compound & case & method & remark & net number of Ru atoms deposited per unit area per cycle at 100 °C [atoms/nm²] & net number of Ru atoms deposited per unit area per cycle at 200 °C [atoms/nm²] \\
\hline
thermal ALD of Ru on Ru(0001) from Ru(dmbd)(CO)3, then H2O & doses: 10 Pa for 2 s then 100 Pa for 10 s, with 5 s purges, dmbd: 2,3-dimethylbutadiene & a mean-field microkinetic model on optB88-vdW//rev-vdW-DF2 (worse than guessing on published processes) & this model missed its lab check; the model has no sink for the precursor's carbon, so any that stays limits growth; no growth of Ru, with solid C favoured; that may be false, as this functional puts deposition too far uphill & 0.00 & 0.00 \\